Simulation summary

1. In₄Ag₁₅Sb (P4/mmm): DFT-r2SCAN absorption of a small sphere in water (400 to 700 nm) 20 μm²/μm³, absorption of a small sphere in water (700 to 1350 nm) 1.9 μm²/μm³
2. Ga₂Zn₂Ag₃ (C2/m): DFT-r2SCAN absorption of a small sphere in water (400 to 700 nm) 8.7 μm²/μm³, absorption of a small sphere in water (700 to 1350 nm) 2.5 μm²/μm³
3. Sr3Au2Zn4 (C2/m): DFT-r2SCAN absorption of a small sphere in water (400 to 700 nm) 28 μm²/μm³, absorption of a small sphere in water (700 to 1350 nm) 7.1 μm²/μm³
4. SnPtCuS₄ (Imma): DFT-r2SCAN absorption of a small sphere in water (400 to 700 nm) 13 μm²/μm³, absorption of a small sphere in water (700 to 1350 nm) 8.4 μm²/μm³
5. RuNi₂Sc₈ (C2/m): DFT-r2SCAN absorption of a small sphere in water (400 to 700 nm) 13 μm²/μm³, absorption of a small sphere in water (700 to 1350 nm) 5.6 μm²/μm³
6. TaBi₆O₁₂ (R3̄): DFT-r2SCAN absorption of a small sphere in water (400 to 700 nm) 1.6 μm²/μm³, absorption of a small sphere in water (700 to 1350 nm) 4.1 μm²/μm³
7. Co₂MnNb (Fm3̄m): DFT-r2SCAN absorption of a small sphere in water (400 to 700 nm) 6.8 μm²/μm³, absorption of a small sphere in water (700 to 1350 nm) 5.1 μm²/μm³
8. La3CuGa10 (Pmmm): DFT-r2SCAN absorption of a small sphere in water (400 to 700 nm) 12 μm²/μm³, absorption of a small sphere in water (700 to 1350 nm) 4.1 μm²/μm³